## tetragonal perovskite PbTiO$_{3}$, titanium-site nickel
DD-RSH-CAM results
remark: less sure for a partly filled d or f shell; a lower state may be missing; this method missed its lab check
(2-/3-) charge transition level above the VBM: 3.00 eV
(2-/3-) charge transition level below the CBM: 0.86 eV

## B-Ta$_{2}$O$_{5}$ in C2/c, No. 15, interstitial nitrogen atom
DD-RSH-CAM results
remark: a lower state may be missing; an unsure finite-size correction; this method missed its lab check
(5+/3+) charge transition level above the VBM: 2.41 eV
(5+/3+) charge transition level below the CBM: 3.24 eV

## BiSbTe3 in P2/m, Ag on Sb's site, an ordered alloy
HSE06 + a hydrogenic model with r2SCAN's band mass results
remark: an unsure finite-size correction; spin-orbit coupling matters here, and is left out; less sure for a partly filled d or f shell; this method missed its lab check
(0/1-) charge transition level above the VBM: 0.00 eV
(0/1-) charge transition level below the CBM: 0.63 eV
(1-/2-) charge transition level above the VBM: 0.00 eV
(1-/2-) charge transition level below the CBM: 0.63 eV

## alpha-Al2O3 in R-3c, interstitial Pt, net spin 0 μB at charge +2 and 1 μB at charge +1
HISS results
remark: this method missed its lab check
(2+/1+) charge transition level above the VBM: 4.52 eV
(2+/1+) charge transition level below the CBM: 4.93 eV